Simulation summary

DFT-PBEsol gives Fe4Eu2AsP3 in Amm2, No. 38 (in the unit cell of Eu2Pd4AsP3) an avg. NN distance rNN of 2.469 angstrom and a mean distance between the iron site and the 4 closest atoms of 2.312 angstrom.

DFT (r2SCAN) predicts that C16 NiZr2 in I4/mcm, No. 140 (uniaxially strained by +2.25% along [110], zero transverse strain) has an avg. NN distance rNN of 2.723 angstrom, a shortest Zr–X distance (X in the first shell) of 2.759 angstrom and a maximum first-shell bond length around zirconium of 3.495 angstrom.

hybrid DFT (HSE06) gives In3Al2P2As3 in Imm2 (+3% shear strain between [100] and [001]) an avg. NN distance rNN of 2.505 angstrom, a shortest P–X distance (X in the first shell) of 2.404 angstrom and a maximum first-shell bond length around phosphorus of 2.561 angstrom.

DFT (r2SCAN) gives InB4P4Sb in I-4, No. 82 (in the unit cell of GaB4P4Sb) an avg. NN distance rNN of 2.040 angstrom and a mean distance between the indium site and the 4 closest atoms of 2.422 angstrom.